Computed values

Within r2SCAN, Co5PtPdNi3 (Amm2) is found to have a density of states within about 0.2 eV of the Fermi energy of 0.724 states/eV per atom, a spin polarization near EF of -62.19 % and a max. atomic spin moment ms of 2.071 Bohr magnetons. Pt5GeP (P4/mmm) was studied in PBEsol, where its density of states within about 0.2 eV of the Fermi energy equals 0.457 states/eV per atom, its Voigt–Reuss–Hill shear modulus equals 35.14 GPa, its VRH Young's modulus equals 100.3 GPa, its elastic stiffness c11 equals 288.0 GPa, its elastic stiffness c12 equals 234.4 GPa and its elastic stiffness c13 equals 172.8 GPa. Within OFR2, intermetallic MoCo4Ga3 (P4/mmm) is found to have a density of states within about 0.2 eV of the Fermi energy of 0.629 states/eV per atom. C1 Ge2 Os2 Y2 (C2/m) (on the lattice of Y2Fe2CGe2) was studied in BEEF-vdW, where its density of states within about 0.2 eV of the Fermi energy equals 0.458 states/eV per atom. Within HSE06, Ba4 Cl1 F1 N4 (C2) is found to have a density of states within about 0.2 eV of the Fermi energy of 0.148 states/eV per atom. intermetallic AgPd2Zn (Fm-3m) (started as Fm-3m) was studied in r2SCAN, where its density of states within about 0.2 eV of the Fermi energy equals 0.192 states/eV per atom, its average Fermi velocity equals 9.509 10⁵ m/s, its Voigt–Reuss–Hill shear modulus equals 25.99 GPa, its VRH Young's modulus equals 73.66 GPa, its elastic stiffness c11 equals 156.7 GPa and its elastic stiffness c12 equals 143.6 GPa. CaMg2Ir (Cmcm) was studied in LDA, where its density of states within about 0.2 eV of the Fermi energy equals 0.411 states/eV per atom. Within HSE06+D3(BJ), S2 Se2 Te2 Zr3 (P3m1) is found to have a density of states within about 0.2 eV of the Fermi energy of 0.199 states/eV per atom.